DFT results

Compound & Symmetry & System & Theory & Remark & Result \\
\hline
HgPbSe2 & P-4m2 & - & PET-OMat-S (machine-learned potential) & - & volume 35.7 Å³/atom \\
Hg3Mg3S5Te & P3m1 & - & DFT-r2SCAN & - & lowest optical phonon at the zone centre (negative if imaginary) 10.59 cm⁻¹ \\
Al2H3Rb3Sb3Sc & R3 & - & GAM & - & volume 30.1 Å³/atom \\
ordered GaP0.5Sb0.5 & P-4m2 & - & DFT (LDA) & - & volume 23.6 Å³/atom \\
CGaV2 & P6_3/mmc & +3.6% strain along the [11-20] axis, no transverse cell relaxation & r2SCAN+SOC & - & density of states within about 0.2 eV of the Fermi level 0.585 states/eV per atom; energy relative to the unstrained cell 15.51 meV/atom; uniaxial stress, positive in tension 11.33 GPa \\
MnFeInGa & Pmmm & -1% biaxial strain in the (010) plane & LAK & - & net magnetic moment 1.51 μB/atom \\
Ba3SrO8 & Immm & - & MACE-MPA-0+D3(BJ) (machine-learned potential) & - & elastic Debye temperature 323.6 K \\
CdNaRbS4Sn & I-4 & - & revPBE0+SOC & - & computed band gap 3.79 eV \\
TiAuIn & F-43m & - & PET-OMAD-S+D3(BJ) (machine-learned potential) & - & longitudinal speed of sound in a polycrystal 4.407 km/s; transverse speed of sound in a polycrystal 2.273 km/s; elastic Debye temperature 280.6 K \\
IrMoNb2 & Fm-3m & - & DFT-PBEsol & - & elastic constant C44 100.8 GPa; Drude plasma energy (mean over directions) 5.452 eV; resistivity times mean free path, ρλ (mean over directions) 8.047 10⁻¹⁶ Ω m²; Poisson's ratio (Hill average) 0.330; longitudinal speed of sound in a polycrystal 5.622 km/s; transverse speed of sound in a polycrystal 2.835 km/s \\
AlGaSc & P4/nmm & - & LAK & doubtful: it includes the strain energy of another functional's geometry & formation energy -0.50 eV/atom \\
As2Au3CsRb2 & R-3m & - & DD-r2SCANH & - & computed band gap 2.11 eV \\